DFT results

Within DFT (r2SCAN), orthorhombic Pr3AsSe2 (Immm, no. 71) (remark: 4f moments left out) is found to have a total magnetic moment per atom of 0.00 μB/atom.
cubic Hg7MgTe8 (F-43m, no. 216) was studied in r2SCAN+rVV10, where its total magnetic moment per atom equals 0.00 μB/atom.